DFT results

## Tl2HfZrS4Cl2 (space group Pm)
HSE06 results
maximum zone-centre vibrational frequency of the computational cell: 333.4 cm⁻¹
E$_{mix}$ (ref. TlHfS$_{2}$Cl and TlZrS$_{2}$Cl, both P21/m): 0.133 meV/atom

## Cd$_{3}$MgSeTe$_{3}$ (space group C2, #5), at the lattice parameters of MgMn$_{3}$SeTe$_{3}$
PET-OMat-S (machine-learned potential) results
remark: doubtful
maximum zone-centre vibrational frequency of the computational cell: 290.3 cm⁻¹

## Ag2HgSnSe3S (space group Cm)
PBEsol results
maximum zone-centre vibrational frequency of the computational cell: 304.1 cm⁻¹
E$_{mix}$ (ref. Ag$_{2}$HgSnS$_{4}$ and Ag$_{2}$HgSnSe$_{4}$, both I$\bar{4}$2m): 0.817 meV/atom

## MgNbPt$_{2}$ (space group Cmmm, #65)
SevenNet-l3i5 (machine-learned potential) results
maximum zone-centre vibrational frequency of the computational cell: 310.6 cm⁻¹

## Al$_{2}$AsGa$_{2}$P$_{2}$Sb (space group Pmm2, #25)
HSE06 results
maximum zone-centre vibrational frequency of the computational cell: 415.8 cm⁻¹
E$_{mix}$ (ref. Ga$_{4}$P$_{2}$AsSb and Al$_{4}$P$_{2}$AsSb, both Pmm2): 2.982 meV/atom

## Y2MnZnC (space group P4/mmm)
PET-OMat-S (machine-learned potential) results
maximum zone-centre vibrational frequency of the computational cell: 687.1 cm⁻¹

## Li$_{2}$MgRb$_{2}$Se$_{4}$Zn (space group C222, #21)
r2SCAN results
maximum zone-centre vibrational frequency of the computational cell: 423.7 cm⁻¹
E$_{mix}$ (ref. RbLiZnSe$_{2}$ and RbLiMgSe$_{2}$, both I$\bar{4}$m2): 3.183 meV/atom

## AgC$_{2}$Na (space group P$\bar{6}$m2, #187)
PBEsol results
maximum zone-centre vibrational frequency of the computational cell: 1974 cm⁻¹

## BaCa$_{3}$O$_{4}$ (space group Pm$\bar{3}$m, #221)
r2SCAN results
maximum zone-centre vibrational frequency of the computational cell: 410.3 cm⁻¹

## RbCdYBr3Cl3 (space group P1)
r2SCAN results
maximum zone-centre vibrational frequency of the computational cell: 256.8 cm⁻¹
E$_{mix}$ (ref. RbCdYBr$_{6}$ and RbCdYCl$_{6}$, both P312): -1.560 meV/atom

## Au$_{4}$Ni (space group I4/m, #87)
PBEsol results
maximum zone-centre vibrational frequency of the computational cell: 173.5 cm⁻¹

## Cd$_{4}$S$_{3}$SeTe$_{2}$Zn$_{2}$ (space group C2, #5)
r2SCAN results
maximum zone-centre vibrational frequency of the computational cell: 279.3 cm⁻¹
E$_{mix}$ (ref. Cd$_{2}$ZnS$_{2}$Te and Cd$_{2}$ZnSe$_{2}$Te, both Imm2): 1.732 meV/atom

## Ag$_{3}$CuSr$_{2}$Te$_{4}$ (space group C222, #21)
optPBE-vdW results
maximum zone-centre vibrational frequency of the computational cell: 130.0 cm⁻¹
E$_{mix}$ (ref. SrAg$_{2}$Te$_{2}$ and SrCu$_{2}$Te$_{2}$, both I4/mmm): 15.15 meV/atom

## AgAsKRb (space group P2$_{1}$/m, #11)
r2SCAN results
maximum zone-centre vibrational frequency of the computational cell: 219.9 cm⁻¹

## AsBiHgSn (space group I2$_{1}$2$_{1}$2$_{1}$, #24)
PET-OMAD-S (machine-learned potential) results
maximum zone-centre vibrational frequency of the computational cell: 194.1 cm⁻¹
E$_{mix}$ (ref. HgSnAs$_{2}$ and HgSnBi$_{2}$, both I$\bar{4}$2d): 23.10 meV/atom

## CdS$_{2}$SeZn$_{2}$ (space group Imm2, #44)
PBEsol results
maximum zone-centre vibrational frequency of the computational cell: 314.1 cm⁻¹

## Br$_{2}$Cl$_{2}$KPdRb (space group P2/m, #10)
r2SCAN results
maximum zone-centre vibrational frequency of the computational cell: 316.2 cm⁻¹
E$_{mix}$ (ref. RbKPdBr$_{4}$ and RbKPdCl$_{4}$, both Pmmm): -0.223 meV/atom

## W2Se3Te (space group Imm2)
r2SCAN+rVV10 results
maximum zone-centre vibrational frequency of the computational cell: 303.4 cm⁻¹

## Br$_{4}$HfI$_{2}$Ru (space group C2/m, #12)
HSE06+D3 results
maximum zone-centre vibrational frequency of the computational cell: 251.6 cm⁻¹

## Cs$_{3}$I$_{4}$K (space group Cmmm, #65)
r2SCAN+D4 results
maximum zone-centre vibrational frequency of the computational cell: 91.79 cm⁻¹

## Cu$_{4}$InNi (space group P6/mmm, #191)
PET-OMat-S (machine-learned potential) results
maximum zone-centre vibrational frequency of the computational cell: 240.8 cm⁻¹

## GaInSTe (space group P1, #1)
rVV10 results
maximum zone-centre vibrational frequency of the computational cell: 275.4 cm⁻¹

## Cd$_{2}$Cl$_{8}$PdRb$_{2}$ (space group C2/m, #12)
r2SCAN+D3(BJ)-ATM results
maximum zone-centre vibrational frequency of the computational cell: 340.6 cm⁻¹

## InFeF6 (space group P-1), -1.5% uniaxial strain along [11-20], other dimensions held
SevenNet-l3i5 (machine-learned potential) results
maximum zone-centre vibrational frequency of the computational cell: 607.7 cm⁻¹
E$_{strain}$: 0.444 meV/atom
uniaxial stress (+ tensile, − compressive): -0.634 GPa

## BaClBr (space group P4/nmm)
PBEsol results
maximum zone-centre vibrational frequency of the computational cell: 166.4 cm⁻¹

## CsCu$_{2}$S$_{4}$V (space group Ama2, #40)
PET-OMAD-S+D3(BJ) (machine-learned potential) results
maximum zone-centre vibrational frequency of the computational cell: 487.9 cm⁻¹

## beta-HfNBr (space group R-3m)
MACE-MPA-0+D3(BJ) (machine-learned potential) results
maximum zone-centre vibrational frequency of the computational cell: 667.8 cm⁻¹

## Cd$_{2}$SSe (space group P3m1, #156), superlattice with 1/1 periodicity
PBEsol results
maximum zone-centre vibrational frequency of the computational cell: 261.9 cm⁻¹

## H$_{2}$NNa (space group Pmmn, #59)
PBEsol results
maximum zone-centre vibrational frequency of the computational cell: 3350 cm⁻¹

## Cu$_{2}$HgSe$_{3}$SnTe (space group Cm, #8)
r2SCAN results
maximum zone-centre vibrational frequency of the computational cell: 220.7 cm⁻¹
E$_{mix}$ (ref. Cu$_{2}$HgSnTe$_{4}$ and Cu$_{2}$HgSnSe$_{4}$, both I$\bar{4}$2m): 8.916 meV/atom

## Nb$_{3}$Se (space group Pm$\bar{3}$n, #223)
PBEsol results
maximum zone-centre vibrational frequency of the computational cell: 285.6 cm⁻¹
ν (Hill average): 0.304
polycrystalline P-wave velocity: 5.608 km/s
transverse elastic wave velocity in the polycrystal: 2.974 km/s
Debye temperature Θ$_{D}$ from the average sound velocity: 388.3 K

## Lu2BrClI4 (space group Pm)
r2SCAN+D3(BJ) results
maximum zone-centre vibrational frequency of the computational cell: 220.5 cm⁻¹
E$_{mix}$ (ref. LuBrI$_{2}$ and LuClI$_{2}$, both P21/m): 3.474 meV/atom